crystal	system	method	remark	net Ru loading per cycle at T = 400 °C [atoms/nm²]
thermal ALD of ruthenium on the (0001) surface of ruthenium by sequential exposure to (η5-C5H5)Ru(CO)2CH3 and HCHO	doses: 10 Pa for 2 s then 100 Pa for 10 s, with 5 s purges	a mean-field microkinetic model on RPBE//rev-vdW-DF2 (worse than guessing on published processes)	this model missed its lab check; the model has no sink for the precursor's carbon, so any that stays limits growth; no growth of Ru, with solid C favoured; that may be false, as this functional puts deposition too far uphill; not yet steady	0.00